AlGa4InN6 [P3m1, #156] by MACE-MPA-0 (machine-learned potential) (remark: without LO-TO splitting) → top zone-centre optical mode 719 cm-1
CrOI, sheet by DFT-PBEsol (remark: not the ground state) → mean NN distance 2.195 Å, z_max − z_min of the atomic positions 5.641 Å, a 3.413 Å, b-axis lattice constant 3.848 Å, average distance from the I site to its 2 nearest neighbors 2.647 Å
CoCuPSb [P3m1, #156], +1% equibiaxial strain in (11-20) by DFT-r2SCAN → V/N 15.8 Å³/atom
Mg3PSb [P3m1, #156], 6 GPa by DFT-PBEsol → volumetric strain -9.033 %